Simulation summary

crystal  space group  theory  S (AMSET, ne = 10¹⁹ cm⁻³, T = 900 K) [μV/K]  intrinsic electron–polar-phonon scattering rate at 900 K [per ps]
Ga4SnSb2Te  I-42m  AMSET without the carriers' screening of phonons (r²SCAN's bands fitted to HSE06's, with spin-orbit coupling)  -294  16.8